We ran transition-state theory on r2SCAN+rVV10 on the reaction O-H* + Ru(acac)3 → O-Ru(acac)2* + Hacac (Ru(acac)3 = tris(acetylacetonato)ruthenium) at a full inhibitor layer of acetic acid (bound by AcOH + OH* → C2H3O2* + H2O; 3.4 per nm²) on a-SiO2 slab with 4.1 surface OH per nm² (supercell area 1.45 nm², p_gas = 10 Pa) (remark: not checked against measurements; an unconfirmed saddle; crowded by its periodic images; one patch of a glass that a learned potential made; the slab has a lower form; with estimated vibrations) and found that its log10 of the site-normalised net rate (s⁻¹) at 150 °C, parallel reactions not considered is -19.2, its log10 of the site-normalised net rate (s⁻¹) at 250 °C, parallel reactions not considered is -16.5 and its log10 of the site-normalised net rate (s⁻¹) at 350 °C, parallel reactions not considered is -14.6.